DFT results

C16 Zr2Fe by r²SCAN -> calculated density 6.94 g cm⁻³, cohesive energy of the solid 5.34 eV atom⁻¹, density of states at the Fermi level 1.247 per eV per atom
Sc4CoNi2 in R-3m by r²SCAN -> calculated density 4.86 g cm⁻³, formation energy with respect to competing phases 56 meV per atom, cohesive energy of the solid 4.61 eV atom⁻¹, density of states at the Fermi level 0.50 per eV per atom
Na7Sr8Mn8TlH48 in No. 44 by r²SCAN -> calculated density 3.17 g cm⁻³, formation energy with respect to competing phases 11 meV per atom, cohesive energy of the solid 2.58 eV atom⁻¹
K2ZnTe2 in No. 72 by r2SCAN+rVV10 -> calculated density 3.81 g cm⁻³, formation energy with respect to competing phases -51 meV per atom, cohesive energy of the solid 2.74 eV atom⁻¹
PtTe2 in P-3m1, no spin by r2SCAN+rVV10 -> calculated density 9.97 g cm⁻³, cohesive energy of the solid 4.14 eV atom⁻¹, density of states at the Fermi level 0.403 per eV per atom [measured: PtTe2 (CdI2 type, P-3m1): density = 9.8 g/cm³ (single crystal, slightly Pt-deficient, trace S, hydrostatic weighing)]
SrGdRh4 in No. 216 by r²SCAN -> calculated density 9.94 g cm⁻³, formation energy with respect to competing phases 9 meV per atom, cohesive energy of the solid 5.08 eV atom⁻¹, density of states at the Fermi level 0.72 per eV per atom
ZrTi2Ge in Cmcm by r²SCAN -> calculated density 5.97 g cm⁻³, formation energy with respect to competing phases 4 meV per atom, cohesive energy of the solid 5.35 eV atom⁻¹, density of states at the Fermi level 0.69 per eV per atom
Sr3Au2 in No. 148 by r2SCAN+rVV10 -> calculated density 6.70 g cm⁻³, formation energy with respect to competing phases -9 meV per atom, cohesive energy of the solid 3.35 eV atom⁻¹, density of states at the Fermi level 0.54 per eV per atom